Simulation summary

rev-vdW-DF2 predicts that the reaction Al(C2H5)3* → Al(C2H5)2* + C2H5* on Al/Ni-terminated NiAl(110) precovered with 6.4 Cl per nm² (slab area 0.94 × 10⁻¹⁴ cm² per cell) (remark: this method missed its lab check on clean surfaces' barriers; the layer rearranges into a higher form than its reference, and a lower one may exist; the search may have missed a lower arrangement of the layer) has an energy of the transition state relative to the gas-phase reactant of -0.65 eV.
RPBE//rev-vdW-DF2 predicts that the reaction Ru(acac)2(CO)2* → Ru(acac)(CO)2* + acac* on Ru(0001) precovered with 7.5 H per nm² (1.59 nm² cell, acac: acetylacetonate) (remark: any barrier to entering the layer is left out; the saddle is mainly another motion than the bond's breaking) has an energy of the transition state relative to the gas-phase reactant of 1.55 eV.
RPBE//rev-vdW-DF2 predicts that the surface reaction cyclo[CH(CH2CH3)CH2CH2CH2CH2](ads) → cyclo[C(CH2CH3)CH2CH2CH2CH2](ads) + H(ads) on Ir(211) has an energy of the transition state relative to the gas-phase reactant of 0.95 eV.
rev-vdW-DF2 gives the elementary step HCOOH* → CHOH* + O* on F-covered Mo(110) with 7.1 preadsorbed F atoms per nm² (slab area 1.12 × 10⁻¹⁴ cm² per cell) (remark: this method missed its lab check on clean surfaces' barriers; the barrier may be too high, as the path starts above the reactants' lowest state; the layer rearranges into a higher form than its reference, and a lower one may exist; any barrier to entering the layer is left out) an energy of the transition state relative to the gas-phase reactant of -0.91 eV.
r2SCAN+rVV10//rev-vdW-DF2 predicts that the reaction Rh(C2H4)2(Cp)* → Rh(C2H4)(Cp)* + C2H4* on Rh(111) precovered with 1.9 (Cp) per nm² (slab area 1.57 × 10⁻¹⁴ cm² per cell) (remark: the same calculation in rev-vdW-DF2 missed its lab check on clean surfaces' barriers; any barrier to entering the layer is left out; only an estimate, as no saddle converged; the slab's lower magnetic state isn't used) has an energy of the transition state relative to the gas-phase reactant of -0.10 eV.
RPBE//rev-vdW-DF2 gives SiBr3I(ads) → SiBr2I(ads) + Br(ads) on Si-terminated NbSi2(10-12) (remark: only an estimate, as no saddle converged) an energy of the transition state relative to the gas-phase reactant of 0.81 eV.
rev-vdW-DF2 gives the MoSi2(112) surface reaction SiH3Cl* → SiH3* + Cl* (tetragonal structure, Si-terminated slab, 16.9 at./nm² of preadsorbed Si) (slab area 1.24 × 10⁻¹⁴ cm² per cell) (remark: this method missed its lab check on clean surfaces' barriers; the layer has a lower arrangement that the search missed; the surface itself rearranges; counts from the reactant's rearranged layer) an energy of the transition state relative to the gas-phase reactant of 0.27 eV.
RPBE//rev-vdW-DF2 gives the reaction Cu(hfac)(vtms)* → Cu(CF3C(O)CC(CF3)O)(vtms)* + H* on Al-terminated θ-CuAl2(001) precovered with 5.5 CH3 per nm² (1.83 nm² cell, hfac: hexafluoroacetylacetonate, vtms: vinyltrimethylsilane, SiC5H12) (remark: the surface itself rearranges; the layer rearranges into a higher form than its reference, and a lower one may exist) an energy of the transition state relative to the gas-phase reactant of 3.54 eV and an energy of the transition state less that on the clean surface, both relative to the gas of 2.62 eV.
rev-vdW-DF2 gives the reaction SiCl2F2* → SiClF2* + Cl* on Co/Si-terminated CoSi(100) (remark: this method missed its lab check; DFT didn't follow the whole path) an energy of the transition state relative to the gas-phase reactant of -0.21 eV.
RPBE//rev-vdW-DF2 gives the reaction C2H6* → C2H5* + H* on Hf/N-terminated HfN(100) (remark: the program warned about an electronic state) an energy of the transition state relative to the gas-phase reactant of 1.69 eV.
r2SCAN+rVV10//rev-vdW-DF2 predicts that the reaction AlH2(Me-amd)* → AlH(Me-amd)* + H* on Al/Ir-terminated IrAl(110) (Me-amd: N,N'-dimethylacetamidinate) (remark: the same calculation in rev-vdW-DF2 missed its lab check) has an energy of the transition state relative to the gas-phase reactant of -4.35 eV.